Calculated properties

1. Ca2CuIrN (No. 123), neutral Cu_{i}, 30-atom simulation cell: r²SCAN+SOC density of states within about 0.4 eV of the Fermi level 0.347 states/eV per atom
2. C4Hf3Ti2W3 (No. 156): r²SCAN+rVV10+SOC density of states within about 0.4 eV of the Fermi level 0.715 states/eV per atom
3. Ga6LaPt4 (No. 187), Au_{Pt} (8-fold site), site fraction 1/12: HSE06 density of states within about 0.4 eV of the Fermi level 0.297 states/eV per atom
4. Co3Pt5 (No. 65): r2SCAN (remark: doubtful) density of states within about 0.4 eV of the Fermi level 0.743 states/eV per atom, spin polarisation near the Fermi level -39.47 %
5. In5N2PAs2 (Cm), neutral As vacancy (site 1 of 2), 30-atom cell: r2SCAN density of states within about 0.4 eV of the Fermi level 0.136 states/eV per atom
6. AlPt2 (No. 62), Pd_{Pt} (site 2 of 2), 6.25% Pd doping: PBEsol density of states within about 0.4 eV of the Fermi level 0.359 states/eV per atom
7. Si2Zr (No. 15), In_{Si} (next to 4 Si and 4 Zr), site fraction 1/20: PBEsol density of states within about 0.4 eV of the Fermi level 0.227 states/eV per atom
8. GeSb2Te4 (No. 166), I_{Te} (next to 3 Ge and 3 Te), 25% I-doped, at a (0001) biaxial strain of +1.5% (ordered structure's axes): LDA (remark: doubtful) density of states within about 0.4 eV of the Fermi level 0.585 states/eV per atom
9. AlMgY (No. 157), Ga_{Al} (next to 3 Mg and 6 Y), site fraction 1/9: PBEsol density of states within about 0.4 eV of the Fermi level 0.392 states/eV per atom
10. RuSn3Y (No. 107), Ta_{Y}, site fraction 1/5: LAK density of states within about 0.4 eV of the Fermi level 0.432 states/eV per atom
11. CHfW (No. 157): LDA density of states within about 0.4 eV of the Fermi level 0.490 states/eV per atom
12. AsBiSc4Se2 (No. 10), neutral Vac_{As}, 32-atom simulation cell: HISS density of states within about 0.4 eV of the Fermi level 0.376 states/eV per atom